TaF5/c-TaN(100), clean surface, distorted, intact molecule, surface coverage 0.65 nm^-2 by rev-vdW-DF2 (remark: the same calculation in r2SCAN+rVV10 missed its lab check; distant slab atoms move, so it may depend on the cell's size; the thin slab distorts; counts from the monomer, though the vapour can be largely dimers; the surface is metastable, as it has a lower form) → Ead (negative values indicate attraction to the surface) -3.40 eV
Ir atom occupying an Ti site in amorphous TiB2, averaged over sites by r2SCAN (remark: a learned potential made the glass) → net Bader charge of Ir -0.60 e, QTAIM atomic volume of Ir 17.6 Å3, Ir magmom 0.0 μ_B, distance from Ir to its nearest neighbor 2.18 Å
gas-phase electron-impact dissociative ionization e + TaClBr4 → TaBr4⁺ + Cl + 2e by r2SCAN-D4//ωB97X-D3(BJ) (remark: not checked against measurements) → thermochemical onset at 0 K 10.44 eV
gas-phase reaction Ta2I10 → 2 TaI5 by rev-vdW-DF2//PBE0-D3(BJ) (remark: not checked against measurements) → enthalpy of dissociation at 298 K 48.7 kJ mol⁻¹